At the r2SCAN level, a Zn atom (bonded to 4 O; 3.92 Å from the defect) at interstitial H (charge +1; as a hydroxyl; nearest metals Ga at 2.4 Å, In at 2.7 Å, Zn at 2.9 Å, In at 2.9 Å and Zn at 3.2 Å) in InGaZnO4 in a low-density amorphous state at 4.75 g/cm³ (remark: not checked against measurements; a learned potential made the glass; without the cell's charged background, about 0.2 eV higher per unit of positive charge; with the core hole its sign may differ) shows an initial-state Zn 1s core-level shift (CLS) from the mean Zn binding energy in the defect-free film of 0.25 eV and a defect-induced initial-state shift in the Zn 1s binding energy of the same atom of 0.08 eV.